cobalt metal in Fm-3m, #225, Mn-O pair (Mn on Co's site and interstitial O), 108 sites, d = 3.09 Å, 3 shared host neighbours, O 6-fold coordinated by Co, parallel magnetic moments / r2SCAN meta-GGA (remark: not checked against measurements; r2SCAN overstates cobalt's moment) / binding energy (positive if they attract) 0.008 eV
the aqueous oxidation of the Ga-As bond of Ga(OH)2(H2O)-AsH2 (a cluster model of GaAs) by H2O2, 3 further explicit waters, etchant at 1 mol/L, multistep oxidation / PBE0-D3(BJ)/SMD//B3LYP-D4 (remark: this method missed its lab check; the change with temperature is unreliable; B3LYP-D4 and ωB97M-V disagree, so the saddle may be misplaced; the metal has fewer neighbors than in many solids, so may react far more easily than its film; the metal may hold too few waters; ωB97M-V's barriers on metals are below measured ones) / log10 of the Eyring rate per bond in s⁻¹ (80 °C, 1 mol/L of etchant) -2.3
clean Si(100) (p(2×2), buckled dimers), one impact of a neutral 50 eV Ar atom, θi = 0°, b = 1.31 Å from Si at −0.7 Å and 0.90 Å from Si at −1.4 Å relative to the top, T_slab = 0 K, depth positive below the host's top atom and negative above / r²SCAN molecular dynamics (remark: the slab is thin for this impact; one trajectory, not a mean) / depth of the projectile (at 0.8 fs) -2.82 Å / depth of the projectile (at 5 fs) -2.17 Å / depth of the projectile (at 9.2 fs) -1.52 Å / depth of the projectile (at 13.5 fs) -0.87 Å / depth of the projectile (at 17.9 fs) -0.23 Å / depth of the projectile (at 23.2 fs) 0.40 Å
reaction Al(CH3CH(CH2)CH3)3I* + Cu* → Al(CH3CH(CH2)CH3)2I* + Cu(CH3CH(CH2)CH3)* on Al/Cu-terminated η2-CuAl(001) (axes b < c < a) / r²SCAN+rVV10//rev-vdW-DF2 (remark: the same calculation in rev-vdW-DF2 missed its lab check; DFT didn't follow the whole path) / activation barrier from the separately adsorbed reactants 0.36 eV
diffusion of the pair of substitutional Mn and a vacancy on Al sites along the Σ5 (210)[001] symmetric tilt grain boundary in L12 Al3Sc / RPBE (remark: not checked against measurements) / migration barrier (along [001]) 0.95 eV / migration barrier (along [1-20]) 1.53 eV / migration barrier in the easiest direction minus the bulk's -0.13 eV / migration barrier in the easiest direction minus the bulk's, plus the segregation energy -1.52 eV
2H-tungsten(IV) selenide, N_Se defect, 2H polytype, at the measured lattice, charge -1, C3v symmetry, local vibrational mode: the 3rd highest of 3, mostly of atoms other than the defect's N, in a phonon gap / HSE06 hybrid DFT (remark: its lab check passed, but had no case like this) / harmonic wavenumber 172 cm-1
rutile TiO2 in P42/mnm, F on O's site next to F on O's site, charge +1, spin 1/2, about C1 symmetry, nucleus: O with 3 Ti at 1.86 to 2.04 Å, 2.04 Å from the atom with the most spin / r²SCAN on HSE06 geometries (remark: this charge is never the stable one) / net spin on the atom (in its Voronoi cell) 0.010 electrons
Ni2Al3 in P-3m1, Zr migration by the vacancy mechanism, on Al's site, paired with a vacancy of Al, rich limits set by the pure elements or spontaneous vacancies, ignoring other compounds / optB86b-vdW on r²SCAN geometries (remark: the same calculation in r2SCAN missed its lab check; an upper bound; diffusion in real samples may be far faster) / activation energy of diffusion with equilibrium vacancies (Ni-rich) 2.35 eV / activation energy of diffusion with equilibrium vacancies (Al-rich) 3.38 eV
a rearranged form of hydroxylated hexagonal La2O3(0001), with OH, after replacing 5.0 OH per nm² by Br, 1.20 nm² cell / r²SCAN+rVV10 (remark: a rebuilt layer, which a real surface needn't reach) / mean Bader charge (added Br bonded to 3 La) -0.72 e / mean Br-La bond length (added Br bonded to 3 La) 3.133 Å
Ge(110), with one H on each top Ge atom, etch step (*Ge)(*GeH)2Ge(NH2) + HCl(g) → (*Ge)(*GeH)GeCl(NH2) + *GeH2 (HCl breaking the Ge-Ge chain bond), 1.36 nm² cell / transition-state theory on HSE06-D3(BJ)//r²SCAN+rVV10 (remark: r2SCAN+rVV10 missed its lab check on barriers; a higher saddle may lie on the way; a proton is already shared or passed in the adsorbed state) / log10 of the rate constant of crossing the barrier in s⁻¹ (from the adsorbed state, 25 °C) -20.4 / log10 of the rate constant of crossing the barrier in s⁻¹ (from the adsorbed state, 250 °C) -6.0 / log10 of the rate constant of crossing the barrier in s⁻¹ (from the adsorbed state, 600 °C) 1.8
TaN in P-6m2, interstitial P, most stable site, P takes a site of N and pushes that atom out, P next to 1 N and 6 Ta, host N displaced off the lattice sites / r2SCAN meta-GGA (remark: rough, from a coarse k-mesh) / relaxation volume 20.7 Å³
amorphous In-Zn mixed oxide with a molar In-to-Zn ratio of 2:1, O atom (bonded to 4 In; 3.88 Å from the defect) at an O vacancy holding two H (charge 0; as two H on metals; the missing O was bonded to 3 In and 1 Zn; nearest metals In at 2.0 Å, In at 2.1 Å, In at 2.4 Å, Zn at 2.7 Å and In at 3.3 Å) / r2SCAN meta-GGA (remark: not checked against measurements; a learned potential made the glass; with the core hole its sign may differ) / initial-state O 1s binding-energy shift (relative to its element's mean in the defect-free film) 0.50 eV / initial-state O 1s binding-energy shift (relative to the same atom without the defect) -0.01 eV
InAlP2 in P-4m2, Ta on In's site / DD-RSH-CAM / emission width at 300 K (hole capture at charge 0) 0.22 eV
amorphous 1:3:2 indium-gallium-zinc oxide, Ga atom (bonded to 4 O; 3.08 Å from the defect) at an O vacancy holding two H (charge 0; as two H on metals; the missing O was bonded to 2 Ga and 2 Zn; nearest metals Zn at 1.9 Å, Ga at 2.0 Å, Ga at 2.1 Å, Zn at 2.4 Å and Zn at 3.4 Å) / r2SCAN meta-GGA (remark: such values missed their lab check; a learned potential made the glass) / quadrupole coupling C_Q of ⁷¹Ga 14.4 MHz / field-gradient asymmetry η 0.30
[Cu(C2H3O3)(H2O)] dissolved in water, T-shaped, singlet, ligand bound by 1 alcohol OH and 1 carboxyl O, protonated at coordinated alcohol O; ligand, in any protonation state: glycolate / B3LYP-D4/C-PCM with 12 explicit outer waters / mean bond length from Cu to the ligand's carboxyl O 1.932 Å / mean bond length from Cu to the ligand's alcohol OH 2.361 Å / mean bond length from Cu to water 1.907 Å / number of hydrogen bonds donated to the outer waters 3 / number of hydrogen bonds accepted from the outer waters 4
interstitial H atom close to the interface of HfO2/SiO2 with Si0.5Ge0.5(001) pseudomorphically strained to Si, 0.6 Å into the amorphous SiO2 from interface 1, the upper (001) face of Si0.5Ge0.5 against SiO2, bonded to 1 Ge + 1 Si at charge +1, bonded to 1 Si at charge -1, Fermi level at the VBM of Si0.5Ge0.5, against H2 molecules / HSE06 hybrid DFT (remark: one site in one model; its depth differs with its charge; not checked against measurements) / formation energy (charge +1) 0.92 eV